formula & symmetry & system & functional & net magnetic moment of the vacancy supercell relative to the pristine supercell [μ_B] \\
\hline
SrPtSb-type BaPtAs & - & neutral missing Ba atom & r²SCAN & 0.00 \\
Cu1 S2 Sc1 & P$\bar{3}$m1, trigonal & neutral missing S atom & r²SCAN+rVV10 & 0.00 \\
Ag5 Cs10 Mn1 Ta4 Te20 & C2/c, monoclinic & neutral missing Ag atom & r²SCAN+rVV10 & 1 \\
Ba3 Ir4 K1 O24 Sr4 Ta4 & P$\bar{4}$2m, tetragonal & neutral missing O atom & r²SCAN & 1.11 \\
As2 Ca1 Fe4 O24 S4 & P$\bar{1}$, triclinic & neutral missing O atom & r²SCAN+rVV10 & 0.00 \\
Li4 Mg1 N6 Zr3 & Cm, monoclinic & neutral missing N atom & r²SCAN & 0.00 \\
As2 Ga1 Na1 Sr4 Te3 & Cccm, orthorhombic & neutral missing Te atom & r²SCAN+rVV10 & 0.00 \\
ZnIn3As3Se & R3m & neutral In vacancy & r²SCAN+rVV10 & 1 \\
O7 Pb1 Ru2 Tl1 & Imma, orthorhombic & neutral missing O atom & r²SCAN & 0.00 \\
Cr1 Ge1 Li1 O4 & P4$_{1}$22, tetragonal & neutral missing O atom & r²SCAN+U & 0.00 \\
columbite-type NiV$_{2}$O$_{6}$ & - & neutral missing O atom & r²SCAN+U & -2 \\
Ba2 Rb1 Te4 Y1 & Cmmm, orthorhombic & neutral missing Te atom & r²SCAN+rVV10 & 1 \\